{"formula": "Cs2AcLaSe4", "sg": "P2/m", "xc": "r2SCAN meta-GGA", "atomic volume [Å³ per atom]": 37.8}